DFT results

- interstitial O near the a-HfO2/a-In2O3 interface, 0.0 Å into the amorphous HfO2 from interface 1, bonded to 1 Hf + 2 O at charge +2, bonded to 2 Hf + 1 In at charge -2: HSE06 hybrid DFT (remark: one site in one model; this method missed its lab check; includes rebonding) optical (vertical) transition level ε_opt(+1→0) with respect to the valence band maximum of amorphous In2O3 2.79 eV, relaxation energy after the vertical transition from charge +1 to 0 1.78 eV, configuration-coordinate difference ΔQ between the +1 and 0 charge states 14.1 amu^½ Å
- diffusive transport of titanium in the bulk of aluminum: RPBE (remark: the same calculation in r2SCAN missed its lab check) Ti–V pair migration energy (Al sites) 1.49 eV
- β-Si3N4, hafnium at the silicon position complexed with carbon at the silicon position, net spin 0 μB at charge -2 and 1 μB at charge -3: HISS (remark: it has rearranged away from the named sites; such values missed their lab check) full width at half maximum of the emission band at 0 K for hole capture at charge -3 0.67 eV
- P(CH3)3 adsorbed on the Al/Cu-terminated (001) surface of η2-CuAl, indexed with b < c < a: detailed balance with unit sticking on rev-vdW-DF2 (remark: this method missed its lab check on binding energies) log10 of the rate constant for desorption in s⁻¹ at 200 °C 2.6, log10 of the rate constant for desorption in s⁻¹ at 300 °C 4.9, log10 of the rate constant for desorption in s⁻¹ at 400 °C 6.6
- a-In–Ga–Zn–O with cation ratio In:Ga:Zn = 3:1:1, O atom (bonded to 1 In and 2 Ga at 1.87 to 2.16 Å), defect-free, quenched sample 8: LAK on r2SCAN geometries (remark: such values missed their lab check; a learned potential made the glass) electric quadrupole coupling constant C_Q of the O-17 nucleus 4.82 MHz
- CH3 adsorbed on Rh(211) precovered with 1.7 hfac per nm², 1.78 nm² cell, hfac: hexafluoroacetylacetonate: r2SCAN+rVV10//rev-vdW-DF2 (remark: the same calculation in rev-vdW-DF2 missed its lab check on clean surfaces; the layer has a lower arrangement that the search missed; the search may have missed a lower arrangement of the layer; the slab's lower magnetic state isn't used; the clean surface's cell may differ in width) change in adsorption energy relative to the clean surface (positive = weaker binding) -0.04 eV
- hexagonal La2O3 [#164], nitrogen at the oxygen position complexed with aluminum at the lanthanum position, charge 0, spin 1/2, on the O site with 6 La at a mean 2.73 Å, about Cs symmetry, nucleus: Al with 4 O at 1.79 to 1.81 Å, part of the defect, 3.57 Å from the atom with the most spin: r2SCAN on HSE06 geometries (remark: this charge is never the stable one; the isotropic part lacks core polarization) isotropic hyperfine parameter a for ²⁷Al -1.54 MHz, ²⁷Al anisotropic hyperfine constant b (A∥ = a + 2b) 0.40 MHz
- zinc-blende ZnS [F-43m], W on Zn's site: DD-RSH-CAM emission bandwidth at 300 K for electron capture by a center of charge +2 0.39 eV